Calculated properties

[N12] chalcopyrite zinc silicon diarsenide, uniaxial [001] strain of +3.6%: hole mass (harmonic mean over directions) = 0.155 m_e
[vdW-DF3-opt2] CdLiRbSe₂ in #119: hole mass (harmonic mean over directions) = 0.435 m_e
[r2SCAN] 2H-strontium nickelate, under uniaxial strain of +3% in the [11̄00] direction, other dimensions fixed (remark: doubtful): hole mass (harmonic mean over directions) = 3.893 m_e
[TASK] Br₆PdS₂ in #2, 4 GPa (remark: doubtful): hole mass (harmonic mean over directions) = 0.635 m_e